Relaxed structures from a DFT study of an N vacancy near the interface of Si3N4 on the polar faces of Al0.25Ga0.75N

They can include metastable forms and reference structures, such as a clean host or a free molecule. Learned potentials proposed many of the starting structures, and made any amorphous part.

A periodic cell (Al40Ga110H42N291Si100, charge +1), relaxed in HSE06:
583
Lattice="11.0371 11.4701 0 -11.9201 11.4701 0 -0.3003 -0.2072 23.7841" pbc="T T T"
H -4.207 10.326 0.018
H 7.246 10.324 0.038
N -1.715 12.656 0.456
N 9.775 12.655 0.524
N -0.415 18.087 0.509
N 0.014 6.589 0.592
N -2.76 15.865 0.649
N -2.317 4.393 0.697
N 2.121 8.884 0.845
N -0.914 9.665 0.827
N -7.156 11.04 0.795
N 4.325 11.094 0.79
N -4.933 13.44 0.808
N 6.558 13.446 0.807
N 3.387 14.2 0.824
N 0.304 14.983 0.81
N -5.83 16.498 0.764
N 5.648 16.502 0.772
N -1.353 21.139 0.837
N 0.743 3.486 0.897
N -3.176 7.368 0.928
N -6.235 8.031 0.922
N 5.24 8.038 0.907
N 1.201 11.879 0.942
N -8.091 14.152 0.878
N -3.616 18.833 0.919
N 1.681 20.358 0.852
N 3.093 5.785 0.965
N -4.005 10.414 1.003
N 7.471 10.414 1.018
N -10.274 11.866 0.982
N 2.654 17.275 0.955
Ga -3.179 13.956 1.23
Al -2.225 10.96 1.311
Al 9.256 10.954 1.334
Al -0.036 13.14 1.34
Ga 8.31 13.956 1.264
Ga -1.781 19.317 1.329
Al 0.415 1.647 1.408
Ga -0.541 4.841 1.433
Ga 1.783 7.031 1.385
Ga -1.347 7.848 1.357
Al 0.839 10.183 1.417
Ga -5.375 11.736 1.438
Ga 2.92 12.378 1.427
Ga -6.232 14.653 1.404
Ga 5.249 14.662 1.392
Ga -0.98 16.329 1.371
Ga -4.085 17.034 1.437
Ga 1.335 18.51 1.363
Al 0.399 21.643 1.438
Ga 2.578 4.074 1.48
Ga -3.648 5.572 1.453
Al 4.758 6.261 1.452
Ga -4.493 8.628 1.546
Ga 6.989 8.621 1.544
Ga -7.579 9.305 1.517
Ga 3.9 9.332 1.482
Ga 6.113 11.749 1.454
Ga -8.547 12.329 1.467
Ga 2.127 15.567 1.451
Al 4.315 17.734 1.46
N -2.251 10.934 3.23
N 9.229 10.927 3.246
N -3.127 13.982 3.245
N 0.366 1.74 3.308
N -0.518 4.834 3.336
N -1.379 7.838 3.308
N 0.861 10.074 3.323
N -0.086 13.224 3.258
N 8.353 13.98 3.265
N -0.961 16.311 3.289
N -1.818 19.303 3.289
N 0.422 21.535 3.343
N 2.577 4.046 3.422
N -3.654 5.545 3.374
N 4.825 6.324 3.371
N 1.731 7.105 3.376
N 6.948 8.606 3.45
N -7.582 9.312 3.436
N 3.897 9.32 3.409
N -5.39 11.671 3.383
N 6.09 11.675 3.388
N -8.421 12.411 3.407
N 3.05 12.429 3.373
N -6.256 14.788 3.363
N 5.219 14.792 3.351
N 2.126 15.524 3.397
N -4.094 17.011 3.36
N 4.38 17.797 3.377
N 1.286 18.577 3.364
N -4.532 8.612 3.454
Al 3.043 5.822 3.923
Ga -0.933 9.648 3.928
Ga -10.226 11.901 3.939
Ga 1.242 11.918 3.903
Ga -1.823 12.711 3.933
Ga -4.919 13.481 3.931
Ga 6.556 13.488 3.929
Ga -2.718 15.752 3.945
Al 2.594 17.298 3.916
Ga -1.371 21.105 3.934
Ga 0.806 3.51 3.981
Ga -2.282 4.282 3.962
Ga -0.036 6.601 3.998
Ga -3.153 7.34 3.983
Al -6.262 8.074 4.021
Al 5.214 8.075 4.005
Al 2.138 8.85 3.988
Ga -4.022 10.431 3.973
Ga 7.457 10.426 3.969
Ga 4.34 11.143 4.022
Ga 9.657 12.704 3.951
Ga -8.011 14.216 3.998
Ga 3.458 14.229 3.977
Ga 0.355 14.988 3.954
Al -5.83 16.522 3.973
Al 5.644 16.526 3.973
Ga -0.477 18.069 3.985
Ga -3.588 18.803 3.971
Al 1.697 20.313 4.005
Ga -7.127 11.133 4.05
N 3.003 5.84 5.847
N 2.555 17.314 5.843
N -1.377 1.228 5.897
N 0.779 3.542 5.93
N -2.23 4.3 5.904
N -5.373 5.046 5.856
N -0.034 6.556 5.945
N -3.148 7.36 5.915
N -6.284 8.13 5.899
N 5.194 8.128 5.883
N -9.311 8.848 5.904
N 2.162 8.851 5.889
N -0.946 9.655 5.877
N -4.055 10.456 5.925
N 7.429 10.454 5.917
N -10.218 11.927 5.907
N 1.248 11.935 5.877
N -1.825 12.7 5.889
N -4.929 13.43 5.906
N 6.546 13.435 5.896
N -8.018 14.218 5.939
N 3.449 14.226 5.918
N 0.328 15.016 5.911
N -2.668 15.772 5.899
N -5.808 16.513 5.859
N -0.473 18.026 5.938
N -3.581 18.827 5.908
N -1.378 21.115 5.883
N -7.104 11.127 5.998
N 4.365 11.131 5.971
Ga -2.714 2.499 6.505
Ga 2.574 4.048 6.522
Al -0.498 4.795 6.52
Ga -3.606 5.558 6.496
Ga -6.708 6.322 6.51
Ga 4.778 6.318 6.504
Al 1.722 7.089 6.478
Ga -1.371 7.876 6.521
Ga -4.503 8.647 6.508
Ga 6.981 8.641 6.486
Al -7.581 9.364 6.529
Al 3.895 9.364 6.5
Ga 0.828 10.151 6.529
Ga -2.269 10.922 6.541
Ga 9.222 10.917 6.53
Al -5.369 11.686 6.538
Al 6.107 11.686 6.504
Ga 3.007 12.44 6.539
Ga -0.06 13.212 6.547
Ga -3.157 13.972 6.514
Ga -6.247 14.731 6.539
Ga 5.222 14.734 6.518
Ga 2.122 15.525 6.51
Al -0.94 16.273 6.521
Ga -4.045 17.029 6.498
Al 1.279 18.563 6.49
Ga -1.805 19.34 6.53
Ga 0.392 1.735 6.56
Ga -10.64 10.142 6.551
Ga -8.459 12.434 6.574
N -2.718 2.503 8.441
N -0.493 4.779 8.412
N -3.651 5.554 8.43
N 1.723 7.087 8.367
N 6.955 8.631 8.431
N -7.553 9.336 8.42
N 3.925 9.33 8.389
N -5.38 11.697 8.445
N 6.098 11.694 8.404
N -0.932 16.269 8.421
N -4.092 17.035 8.44
N 1.282 18.571 8.381
N 0.427 1.706 8.528
N 2.619 4.009 8.481
N -6.656 6.323 8.469
N 4.834 6.32 8.463
N -1.381 7.916 8.458
N -4.533 8.633 8.452
N -10.623 10.195 8.52
N 0.841 10.199 8.503
N -2.27 10.926 8.495
N 9.231 10.924 8.476
N -8.488 12.478 8.537
N 2.979 12.478 8.501
N -0.027 13.179 8.522
N -3.16 13.985 8.46
N -6.283 14.766 8.501
N 5.184 14.764 8.473
N 2.162 15.486 8.472
N -1.813 19.384 8.474
Ga -2.285 4.306 9.028
Al -5.375 5.042 9.036
Ga -0.056 6.595 8.985
Ga -3.169 7.36 9.01
Al -6.255 8.095 9.027
Al 5.232 8.094 8.992
Ga 7.444 10.423 9.025
Ga 4.312 11.142 9.01
Ga 6.539 13.482 9.05
Ga -2.723 15.793 9.034
Ga -0.479 18.08 9.028
Ga -3.601 18.839 9.012
Ga -1.381 1.247 9.095
Ga 0.852 3.521 9.128
Ga 3.034 5.813 9.071
Ga -9.32 8.861 9.11
Ga 2.149 8.857 9.057
Ga -4.054 10.415 9.089
Ga -7.163 11.14 9.075
Al 1.276 11.933 9.143
Ga -1.834 12.717 9.108
Ga -4.936 13.48 9.098
Al -8.016 14.235 9.112
Al 3.451 14.237 9.076
Ga 0.397 14.995 9.126
Al -5.812 16.515 9.059
Ga 2.578 17.292 9.082
Ga -0.927 9.694 9.169
Al -10.195 11.929 9.168
Ga -1.348 21.169 9.178
N -5.355 5.012 10.925
N -0.054 6.623 10.899
N -3.142 7.377 10.918
N -6.265 8.091 10.914
N 5.236 8.106 10.883
N -3.579 18.882 10.938
N -1.397 1.316 11.037
N -2.297 4.297 10.957
N 2.985 5.851 11.017
N 2.174 8.8 11.021
N 7.465 10.439 10.977
N -7.206 11.058 11.02
N 4.277 11.059 10.951
N 6.589 13.464 11.01
N 3.452 14.243 10.976
N -8.008 14.252 11.015
N -2.734 15.817 10.964
N -5.793 16.501 10.964
N 2.518 17.322 11.03
N -0.465 18.128 10.955
N 0.837 3.512 11.127
N -9.295 8.814 11.078
N -4.051 10.421 11.057
N -10.226 11.933 11.088
N 1.258 11.934 11.076
N -1.851 12.785 11.057
N -4.877 13.474 11.071
N 0.368 14.981 11.129
N -0.931 9.753 11.19
N -1.343 21.234 11.191
Ga -0.523 4.852 11.513
Ga -6.698 6.279 11.546
Ga 6.99 8.648 11.482
Al 3.928 9.282 11.514
Ga 6.047 11.657 11.485
Ga -0.958 16.355 11.535
Al 0.367 1.724 11.641
Al -2.708 2.563 11.573
Ga -3.624 5.616 11.578
Ga 4.789 6.318 11.565
Al 1.636 7.049 11.558
Ga -1.388 7.891 11.586
Ga -4.494 8.597 11.561
Al -7.547 9.271 11.599
Ga -5.453 11.66 11.603
Al -0.084 13.189 11.638
Al -3.132 14.078 11.588
Ga -6.246 14.722 11.635
Ga 5.225 14.714 11.586
Ga -4.064 17.127 11.59
Ga -1.813 19.396 11.609
Ga -2.348 11.04 11.741
Ga 9.171 11.044 11.713
Ga -8.442 12.449 11.719
Ga 3.059 12.444 11.651
Al 1.227 18.554 11.678
Ga 2.619 4.078 11.796
Ga 0.931 10.116 11.788
Ga 2.158 15.539 11.763
Ga -10.52 10.133 11.865
H 0.247 1.537 13.222
H 3.458 12.56 13.238
H -0.184 12.966 13.22
N 5.835 11.448 13.339
H -8.249 12.621 13.295
N -2.64 2.858 13.403
N -0.723 5.133 13.442
N -6.471 6.096 13.443
N 1.327 7.085 13.407
N -4.494 8.254 13.442
N 4.022 8.752 13.434
N -5.802 11.58 13.442
N -2.989 14.485 13.393
N -3.42 5.731 13.499
N 5.044 6.234 13.468
N -1.498 7.769 13.476
N -7.41 8.688 13.549
N 7.015 8.662 13.489
N -1.16 16.729 13.459
N -3.87 17.379 13.52
N -1.921 19.367 13.512
N 5.151 14.589 13.65
N 2.51 15.746 13.636
N 0.941 18.649 13.552
N 2.988 4.344 13.677
N 1.552 9.789 13.717
N 8.578 11.356 13.733
N -9.875 9.858 13.814
N -2.883 11.516 13.801
N -6.321 14.686 13.775
Si -2.377 4.492 13.928
H -0.046 4.478 13.859
H -7.202 9.616 13.946
H 4.1 9.682 13.867
H 6.116 14.853 13.878
Si -2.808 16.124 13.944
H -0.506 16.054 13.886
Si -3.09 7.378 14.001
Si -5.986 7.603 14.031
H -5.343 14.929 13.964
Si -0.244 6.776 14.088
Si 2.347 8.267 14.057
Si 7.032 10.463 14.069
Si -0.667 18.359 14.127
Si -3.503 19.01 14.066
Si 5.413 7.753 14.167
Si 4.115 16.104 14.184
Si -7.333 16.215 14.213
H 0.528 2.664 14.331
H 9.347 10.929 14.298
H -2.149 11.018 14.346
Si 5.236 12.772 14.306
H 0 14.139 14.264
Si 1.949 19.833 14.31
Si -4.502 11.248 14.495
Si -6.255 12.899 14.498
Si 8.331 13.058 14.567
Si -3.048 13.242 14.57
N 0.588 3.408 15.035
Si 0.925 10.576 15.024
N 0.107 14.877 14.969
Si -10.525 10.64 15.119
Si 1.723 15.392 15.099
Si 2.197 3.99 15.162
N -4.612 12.907 15.182
N 6.749 12.984 15.285
N 1.179 12.22 15.371
N -10.336 12.315 15.395
N -0.739 10.635 15.528
N -1.196 22.147 15.521
N -2.282 4.301 15.601
N -2.73 15.797 15.597
N -1.38 1.81 15.711
N -5.775 7.666 15.741
N 2.864 7.777 15.672
N -2.996 7.867 15.703
N 4.366 12.008 15.684
N 2.901 14.226 15.687
N -3.501 19.417 15.749
N 5.597 7.854 15.796
N -4.882 10.205 15.767
N 6.829 10.352 15.761
N -7.223 12.027 15.783
N -1.763 13.297 15.757
N -8.557 14.333 15.804
N 4.646 5.047 15.949
N -0.364 6.773 15.859
N 4.26 16.307 15.922
N -0.867 18.284 15.872
Si -0.867 3.44 16.003
N -8.662 8.051 15.997
Si -1.299 14.936 15.998
Si -0.063 0.831 16.119
Si -0.465 12.266 16.126
Si 2.7 12.636 16.096
H -2.384 5.133 16.165
Si -8.845 12.732 16.169
N 1.486 16.74 16.232
N 1.988 5.342 16.251
Si -4.429 8.611 16.267
Si 6.924 8.696 16.332
H -2.884 16.553 16.251
Si 6.116 11.82 16.41
Si 3.471 6.254 16.458
N 1.413 9.886 16.614
Si -1.642 7.588 16.729
Si -7.094 7.946 16.727
Si 2.728 8.937 16.849
N -10.17 10.034 16.751
Si -6.201 10.894 16.757
Si 4.062 14.823 16.802
Si -2.159 19.088 16.761
Si -7.512 15.055 16.946
Si 0.516 5.733 17.038
H -5.607 13.712 16.962
Si 2.986 16.883 17.031
Si 0.025 17.238 16.988
Si -0.24 10.168 17.131
Si -0.785 21.687 17.143
N -7.225 9.596 17.348
H 6.181 14.226 17.305
Si -8.953 9.167 17.445
N -0.873 15.702 17.441
N -0.412 4.191 17.457
N 5.263 13.855 17.544
N -6.33 13.974 17.634
H -4.681 6.103 17.655
H -5.184 17.583 17.702
N -1.075 8.9 17.781
N -0.467 11.759 17.845
N -9.281 12.766 17.823
N 2.337 12.798 17.771
N -1.594 20.401 17.794
N -0.1 0.344 17.852
N -2.076 6.438 17.918
N -2.585 17.922 17.945
N 3.613 18.186 17.927
N -4.379 8.797 17.983
N 7.156 8.957 18.009
N -5.082 11.623 18.014
N 3.038 15.488 18.03
N 6.7 11.854 18.077
H -9.919 12.038 18.106
N 3.353 3.982 18.234
N 3.799 6.615 18.155
H 1.992 11.989 18.267
H -3.146 13.553 18.429
N 0.122 18.208 18.436
N 0.606 6.709 18.507
Si -3.557 6.006 18.601
Si -4.09 10.387 18.715
Si 7.522 10.494 18.747
H 8.266 13.524 18.73
Si -4.069 17.5 18.663
Si 3.628 8.194 18.785
Si 2.246 14.201 18.773
Si -1.469 3.871 18.865
N -2.257 13.662 18.91
Si -9.293 14.075 18.895
Si -1.895 15.36 18.867
N -1.81 2.197 19.014
Si -6.045 12.742 18.989
Si 5.556 12.852 19.012
N -3.183 4.419 19.125
Si -0.934 6.479 19.218
N -9.361 8.82 19.177
Si -1.505 12.15 19.238
N -3.626 15.913 19.18
Si -1.397 17.973 19.217
Si -1.02 0.709 19.307
Si 3.814 5.248 19.265
N -2.452 10.667 19.301
N 9.105 10.705 19.383
Si -4.955 8.139 19.542
Si 6.562 8.329 19.501
Si -1.313 9.279 19.484
Si -1.768 20.76 19.495
Si 3.819 17.778 19.647
N 2.204 8.559 19.676
N 4.894 8.522 19.791
N -6.946 11.373 19.803
N 4.614 11.551 19.753
N 0.829 14.478 19.76
Si 1.135 18.715 19.768
N 1.202 2.872 19.866
N -0.642 4.926 19.939
N -1.031 16.431 19.91
Si 1.515 7.028 20.021
N 3.311 13.828 20.04
N -6.588 16.151 19.999
N 4.964 16.422 20.015
N -3.967 6.858 20.071
N -6.566 7.943 20.089
N -8.151 13.685 20.094
N 2.109 17.325 20.091
N -4.538 18.429 20.094
N 2.363 5.53 20.228
N -1.561 7.756 20.168
N -4.805 9.763 20.156
N 6.795 9.936 20.202
N 5.94 14.036 20.224
N -2.067 19.239 20.156
Si -4.401 4.138 20.293
N -5.477 13.819 20.274
Si -4.866 15.447 20.253
Si -9.744 10.005 20.442
N -9.788 11.721 20.404
N 1.743 11.756 20.357
Si 0.652 16.106 20.428
Si 0.956 4.471 20.524
N 0.024 9.854 20.483
N -0.441 21.299 20.482
Si -6.67 9.73 20.643
Si 1.775 10.017 20.584
Si 4.422 14.896 20.618
Si 4.964 10.057 20.652
Si -8.157 12.099 20.707
Si 3.358 12.243 20.673
Si -6.98 14.631 20.741
H -0.338 10.71 20.923
Si 0.713 13.06 20.871
Si 1.133 1.507 20.995
N -0.905 12.396 20.964
H -0.806 22.105 21.004
N -0.47 0.875 21.079
Si -2.78 7.359 21.314
Si -3.267 18.862 21.315
H -0.302 19.675 21.337
N 0.229 18.805 21.377
H 0.163 8.15 21.464
N -8.307 9.861 21.522
N 0.638 7.252 21.552
N 3.27 10.049 21.558
Si -4.194 10.075 21.764
Si 7.368 10.158 21.815
N -4.148 4.349 22.034
N -3.522 11.724 21.991
N -4.608 15.775 21.99
N 7.977 11.79 22.078
N 0.303 16.281 22.144
N 0.66 4.741 22.231
N -1.977 6.005 22.243
N -3.264 8.725 22.17
N 8.223 8.756 22.206
H -4.342 12.305 22.187
N -2.415 17.489 22.186
H 5.394 6.083 22.342
N -5.922 10.123 22.251
N 5.636 10.296 22.276
N 3.696 12.493 22.339
N 4.05 15.185 22.271
Si -1.636 1.241 22.433
N -1.395 2.994 22.431
H -5.993 6.183 22.409
N -7.855 12.35 22.378
Si -2.099 12.707 22.356
N 1.232 13.772 22.363
N -1.828 14.485 22.355
N -7.373 15.013 22.352
N 1.665 2.251 22.459
H 7.176 12.303 22.457
Si -0.638 17.691 22.468
Si -0.241 6.158 22.584
Si -2.546 4.378 22.71
Si -2.991 15.857 22.655
Si -7.399 10.777 22.835
Si 4.128 10.922 22.844
Si -6.172 16.194 22.797
Si 5.317 16.257 22.805
Si 2.983 13.933 22.885
Si -0.084 14.804 22.869
Si 0.338 3.278 22.969
Si -8.507 13.819 22.95
H 1.883 8.649 23.611
H -1.27 9.43 23.59
H 1.453 20.149 23.617
H -1.697 20.92 23.599
H -3.52 7.317 23.701
H -6.51 7.875 23.687
H 4.969 7.866 23.671
H -3.963 18.789 23.694
